DFT results

With PET-OMAD-S (machine-learned potential), we obtain for Ba<sub>2</sub>Au<sub>3</sub> (space group R-3m) a ΔE<sub>f</sub> of -0.6 eV per atom.

Calculations on Ga<sub>3</sub>AlSbAs<sub>3</sub> (space group Amm2) with r²SCAN yield a ΔE<sub>f</sub> of -0.4 eV per atom.

With r²SCAN, we obtain for ZrWN<sub>2</sub> (space group P-6) (remark: doubtful) a ΔE<sub>f</sub> of -1.2 eV per atom.

With r²SCAN, we obtain for Ni6ZnGa8 (space group R-3) a ΔE<sub>f</sub> of -0.4 eV per atom.

With HSE, we obtain for Sr<sub>2</sub>PdAuIn<sub>4</sub> (space group Amm2) (remark: doubtful: it includes the strain energy of another functional's geometry) a ΔE<sub>f</sub> of -0.6 eV per atom.

With SevenNet-0 (machine-learned potential), we obtain for AlBiO<sub>3</sub> (space group C2/m) a ΔE<sub>f</sub> of -2.1 eV per atom.

With GGA-PBEsol, we obtain for NaO3 (space group Imm2) a ΔE<sub>f</sub> of -0.6 eV per atom.

With rev-vdW-DF2, we obtain for NbPtGe (space group Pnma) (remark: doubtful: it includes the strain energy of another functional's geometry) a ΔE<sub>f</sub> of -0.5 eV per atom.